LiCuTe [R-3m] was studied in HSE06, where its calculated band gap E_g equals 2.26 eV.
Be2TaBO6 [Ibam] was studied in r²SCAN, where its calculated band gap E_g equals 3.75 eV.
Within Boltzmann equation in PET-MAD, on a structure that the potential relaxed and DFT didn't, with Ta's mass set to 121.8, LaTiTaO6 [P6_322] (temperature: 300, mass of: Ta, mass: 121.8) is found to have a wave-like tunneling fraction of κ_L at 300 K from the Boltzmann transport equation with a machine learning potential and one element's atomic mass altered of 17.78 %, a MLP-BTE ratio of four-phonon to total scattering for heat-conducting modes at T = 300 K, with the mass of one atomic species altered of 14.8 %, a mean free path Λ_50 at which the normalized cumulative κ_lat reaches 0.5 (BTE with an ML potential, one element's mass modified, T = 300 K) of 13.0 nm, a κ_lat(300 K) along the a axis from the BTE with MLIP force constants and mass substitution on one element of 2.85 W m-1 K-1, a MLIP-based phonon thermal conductivity in the b direction at 300 K from Boltzmann transport theory with one element's mass artificially altered of 2.85 W m-1 K-1 and a phonon thermal conductivity in the c direction at 300 K from the Boltzmann transport equation using a machine-learned interatomic potential, with one element's mass altered of 2.44 W m-1 K-1.
Within r²SCAN, NaPb2IO6 [Fm-3m] is found to have a total magnetic moment per atom of 0.00 μB/atom.
Within phonons at Γ and the response to a field (r²SCAN), HgAl2GeSb4 [I-42m] (temperature: 600, bands: hse06, carriers: electrons, doping: 19) is found to have a static relative permittivity supplied to AMSET of 18.2 and an effective polar optical phonon energy ħω_po of 15 meV.
Ca2AgNi2V2O8(AsO4) [I41/acd] was studied in r²SCAN+U (remark: without scattering by spins), where its lattice thermal conductivity along the a axis at 300 K from the Boltzmann transport equation with r2SCAN+U equals 2.88 W m-1 K-1, its r2SCAN+U phonon thermal conductivity in the b direction at 300 K from the Boltzmann transport equation equals 2.88 W m-1 K-1, its κ_L along c at 300 K (r2SCAN+U, phonon BTE) equals 2.95 W m-1 K-1, its largest eigenvalue of κ_lat (r2SCAN+U, phonon BTE, T = 300 K) equals 2.95 W m-1 K-1 and its average lattice thermal conductivity of the isotopically pure crystal at 300 K (BTE, r2SCAN+U) equals 2.91 W m-1 K-1.
Within r²SCAN, Cu3Ge [P6_3cm] is found to have a shear modulus of 44 GPa and a Young's modulus E of 119 GPa.
Within r²SCAN, the KCuMgSiS4 (110) surface [Pc] is found to have a γ_surf of 0.32 J m⁻².
MgCu4Sb2 [P4/mmm] was studied in r²SCAN, where its transport spin polarisation P_t (negative for minority spin) equals 0.00 %, its minimum plasma frequency over all directions equals 2.92 eV, its largest principal plasma frequency equals 3.05 eV, its electron mean free path–resistivity product λρ_0 equals 36.7 10⁻¹⁶ Ω m², its resistivity–mean free path product along the most favorable axis equals 35.3 10⁻¹⁶ Ω m² and its resistivity–mean free path product along the least favorable axis equals 37.5 10⁻¹⁶ Ω m².
Ca3ZrTi2Si3O15 [C2/c] was studied in PBE0, where its high-frequency dielectric constant equals 3.56, its min ω_opt(Γ) equals 54 cm⁻¹ and its highest optical phonon frequency for q → 0 including the nonanalytic term equals 1022 cm⁻¹.
Within HSE06, Li4RuH6 [R-3c] is found to have a calculated band gap E_g of 3.88 eV.
YTaIr2Sb2 [Pmn21] was studied in r²SCAN, where its D_calc equals 11.56 g cm⁻³, its formation energy with respect to competing phases equals 16 meV atom⁻¹ and its cohesive energy E_c equals 6.11 eV per atom.
the Mo3C2 (01-12) surface [R-3c] was studied in r²SCAN, where its γ_surf equals 2.37 J m⁻².
Within phonons alone in r²SCAN, at 300 K, Ti4N3 [Cmmm] is found to have an electron λ_mfp (300 K, r2SCAN) of 4.4 nm.
Within r²SCAN+rVV10, Zn2GeSiAs4 [I-42m] is found to have an average volume per atom of 21.7 A^3/atom.
Mo2TcGe [P42/mmc] was studied in isotropic Eliashberg theory in r²SCAN, where its T_c (iso. Eliashberg, r2SCAN) equals 3.3 K.